Computed values

Crystal & Functional & Remark & 0 K thermochemical limit for the reaction [eV] \\
\hline
ion-pair production in the gas phase (e + HCOF → HCO⁺ + F⁻ + e) & CCSD(T)//ωB97X-D3(BJ) & not checked against measurements & 9.89 \\
the gas-phase dissociative ionization e⁻ + AlH2(SiMe3) → AlH(SiMe3)⁺ + H + 2 e⁻ & r2SCAN-D4//ωB97X-D3(BJ) & not checked against measurements & 9.48 \\
dissociative electron ionisation of an isolated AlCl3(CO) molecule into AlCl2(CO)⁺, atomic chlorine and 2 outgoing electrons & B2GP-PLYP-D3(BJ)//ωB97X-D3(BJ) & not checked against measurements & 12.02 \\
the gas-phase dissociative ionization e⁻ + Ti(NH2)3(NMe2) → Ti(NH2)2(NMe2) + NH2⁺ + 2 e⁻ & ωB97M-V//ωB97X-D3(BJ) & not checked against measurements & 14.68 \\